When a fluorine dopant on an oxygen site adjacent to a tungsten dopant on an indium site in IGZO (space group P2/m) (cation-ordered model, In site with 6 nearest-neighbour O averaging 2.19 Å, O site with 1 Ga and 3 In nearest neighbours averaging 2.15 Å, net spin moment 1 μB for charge +3 and 2 μB for charge +2) is calculated with HISS (remark: the pair isn't bound at some charges; this method missed its lab check), the (+3/+2) charge transition level above the VBM is 2.85 eV and the (+3/+2) charge transition level below the CBM is 1.20 eV.